First-principles data

We ran DFT (LDA) on CuInP2S6-structured CuInP2S6 in the monolayer limit (-2% equibiaxial strain, geometry optimization from a polar initial guess, dipole moment upward) (remark: the same calculation in r2SCAN+rVV10 missed its lab check) and found that its height of the mobile cation above the layer's middle is 1.381 Å.